Simulation summary

| compound | space group | method | remark | energy of mixing ΔE_mix (reference states: W3Re and Mo3Re, both in space group Pm-3n) [meV atom⁻¹] |
|---|---|---|---|---|
| MoW2Re | Ama2 | rSCAN | doubtful: it includes the strain energy of another functional's geometry | -5.025 |